First-principles data

Sc4Ir3Ag in R-3m
functional: r2SCAN
colour CIELAB (L*): 77
colour CIELAB (a*): 1
colour CIELAB (b*): 23
colour CIELAB (C*): 23

monoclinic manganese gallium nitride Mn₂GaN in C2/m
functional: r2SCAN
colour CIELAB (L*): 79
colour CIELAB (a*): 1
colour CIELAB (b*): 4
colour CIELAB (C*): 4

tetragonal intermetallic Sr₄AgZn in P4/mmm
functional: r2SCAN
colour CIELAB (L*): 86
colour CIELAB (a*): -6
colour CIELAB (b*): 22
colour CIELAB (C*): 23

tetragonal scandium rhodium palladium boride Sc₂Rh₄Pd₂B in I4/mmm
functional: r2SCAN
colour CIELAB (L*): 80
colour CIELAB (a*): -2
colour CIELAB (b*): 0.00
colour CIELAB (C*): 2

tetragonal intermetallic HoAu₄ in I4/m
functional: r2SCAN
colour CIELAB (L*): 81
colour CIELAB (a*): -2
colour CIELAB (b*): 3
colour CIELAB (C*): 4

orthorhombic calcium aluminum silicide Ca₃Al₂Si₂ in Immm
functional: r2SCAN
colour CIELAB (L*): 72
colour CIELAB (a*): -1
colour CIELAB (b*): 0.00
colour CIELAB (C*): 1

ScCu2Zn10 in Fmmm
functional: r2SCAN
colour CIELAB (L*): 80
colour CIELAB (a*): 3
colour CIELAB (b*): -1
colour CIELAB (C*): 3

monoclinic intermetallic LaMg₃Pd₂ in C2/m
functional: r2SCAN
colour CIELAB (L*): 85
colour CIELAB (a*): -2
colour CIELAB (b*): 14
colour CIELAB (C*): 14

tetragonal intermetallic MgZr₂Pd₉ in P4/mmm
functional: r2SCAN
colour CIELAB (L*): 83
colour CIELAB (a*): -3
colour CIELAB (b*): 1
colour CIELAB (C*): 3

hexagonal intermetallic Sc₃Pd₅In in P6₃/mcm
functional: r2SCAN
colour CIELAB (L*): 73
colour CIELAB (a*): 7
colour CIELAB (b*): 3
colour CIELAB (C*): 7

orthorhombic intermetallic La₂Pd₂In in Cmmm
functional: r2SCAN
colour CIELAB (L*): 75
colour CIELAB (a*): -1
colour CIELAB (b*): 7
colour CIELAB (C*): 7

Tl in Fm-3m
functional: r2SCAN
colour CIELAB (L*): 89
colour CIELAB (a*): 4
colour CIELAB (b*): -2
colour CIELAB (C*): 5

trigonal intermetallic Ti₃Ni₄Ga₂ in P-3m1
functional: r2SCAN
colour CIELAB (L*): 76
colour CIELAB (a*): -4
colour CIELAB (b*): -3
colour CIELAB (C*): 5

tetragonal intermetallic TaFe₂Rh in P4/mmm
functional: r2SCAN
colour CIELAB (L*): 81
colour CIELAB (a*): -1
colour CIELAB (b*): -4
colour CIELAB (C*): 4

orthorhombic lanthanum bismuth antimonide LaBi₂Sb₂ in Cmcm
functional: r2SCAN+rVV10
colour CIELAB (L*): 81
colour CIELAB (a*): 0.00
colour CIELAB (b*): 1
colour CIELAB (C*): 1

eta-carbide-type Ti₄Ni₂O
functional: r2SCAN
colour CIELAB (L*): 76
colour CIELAB (a*): -1
colour CIELAB (b*): -4
colour CIELAB (C*): 4

AgInBi2 in P4/mmm
functional: r2SCAN+rVV10
colour CIELAB (L*): 87
colour CIELAB (a*): 0.00
colour CIELAB (b*): -2
colour CIELAB (C*): 2

tetragonal intermetallic Y₅SnBi₄ in I4/m
functional: r2SCAN+rVV10
colour CIELAB (L*): 65
colour CIELAB (a*): 1
colour CIELAB (b*): -4
colour CIELAB (C*): 4

tetragonal intermetallic ScPd₅Al₄ in P4/mmm
functional: r2SCAN
colour CIELAB (L*): 77
colour CIELAB (a*): 7
colour CIELAB (b*): 24
colour CIELAB (C*): 25

tetragonal intermetallic Mg₃Ag₁₂Zn in P4/mmm
functional: r2SCAN
colour CIELAB (L*): 95
colour CIELAB (a*): -1
colour CIELAB (b*): 27
colour CIELAB (C*): 27

hexagonal intermetallic YMgGa₄ in P-6m2
functional: r2SCAN
colour CIELAB (L*): 84
colour CIELAB (a*): 2
colour CIELAB (b*): -4
colour CIELAB (C*): 4

tetragonal intermetallic Cu₃Ag in P4/nmm
functional: r2SCAN
colour CIELAB (L*): 87
colour CIELAB (a*): 2
colour CIELAB (b*): 6
colour CIELAB (C*): 6

tetragonal intermetallic AuZn in I4₁/amd
functional: r2SCAN
colour CIELAB (L*): 88
colour CIELAB (a*): 0.00
colour CIELAB (b*): 6
colour CIELAB (C*): 6

Cu2AgGa in Pmmn
functional: r2SCAN
colour CIELAB (L*): 86
colour CIELAB (a*): 7
colour CIELAB (b*): 27
colour CIELAB (C*): 28

cubic Laves phase GdRh₂
functional: r2SCAN
colour CIELAB (L*): 84
colour CIELAB (a*): 4
colour CIELAB (b*): 3
colour CIELAB (C*): 5

ZrNi4Cd in F-43m
functional: r2SCAN
colour CIELAB (L*): 78
colour CIELAB (a*): 8
colour CIELAB (b*): 2
colour CIELAB (C*): 8

tetragonal intermetallic Sc₂Mg₂IrIn₆ in P4/mmm
functional: r2SCAN
colour CIELAB (L*): 80
colour CIELAB (a*): 1
colour CIELAB (b*): 6
colour CIELAB (C*): 6

InGa4Sn in P6/mmm
functional: r2SCAN
colour CIELAB (L*): 90
colour CIELAB (a*): 0.00
colour CIELAB (b*): -3
colour CIELAB (C*): 3

Pt2Sb in C2/m
functional: r2SCAN
colour CIELAB (L*): 82
colour CIELAB (a*): 0.00
colour CIELAB (b*): 4
colour CIELAB (C*): 4

hexagonal Pd₂SbTe in P-6m2
functional: r2SCAN
colour CIELAB (L*): 85
colour CIELAB (a*): 2
colour CIELAB (b*): 4
colour CIELAB (C*): 4

tetragonal intermetallic HfNbGa₆ in P4/mmm
functional: r2SCAN
colour CIELAB (L*): 78
colour CIELAB (a*): -1
colour CIELAB (b*): -5
colour CIELAB (C*): 5

Pd6Cu5Te in Immm
functional: r2SCAN
colour CIELAB (L*): 81
colour CIELAB (a*): 0.00
colour CIELAB (b*): 5
colour CIELAB (C*): 5